Calculated properties

* m-hafnium oxide, Lu replacing Hf next to C replacing O, charge 0, spin 1/2, on the O site with 3 Hf at a mean 2.08 Å, about C1 symmetry, nucleus: Hf with 7 O at 2.04 to 2.24 Å, 3.14 Å from the atom with the most spin: DD-PBE0 on HSE06 geometries net spin on the atom (in its Voronoi cell) 0.010 electrons